Computed values

## C11b MoSi₂ (112)[11̄0] symmetric tilt GB with Zn on Si sites, 2.44 at/nm² of solute
DFT (r2SCAN) results
shortest Zn-Si distance: 2.24 Å
shortest Zn-Mo distance: 2.54 Å
Bader charge of the Zn solute: -0.07 e
expansion normal to the boundary, relative to the clean one: 0.01 Å